HSE06 ΔSCF on r2SCAN geometries gives a Ga atom (with a share of the trapped electrons; neighbours O at 1.89, 1.93 and 1.93 Å; nearest metal In at 2.64 Å; 3.13 Å from the defect) at interstitial H (charge -1; as a hydroxyl; nearest metals Ga at 2.4 Å, Zn at 2.6 Å, In at 2.8 Å, Ga at 3.1 Å and Zn at 3.3 Å) in a-InGaZnO$_4$ (remark: not checked against measurements; a learned potential made the glass; metals trap two of the electrons, and in HSE06 such forms are almost never as stable as charge +1; includes a lasting rearrangement of the glass; without the cell's charged background, about 0.2 eV higher per unit of positive charge) a Ga 2p core-level binding energy shift relative to the Ga average in the defect-free film of -0.17 eV.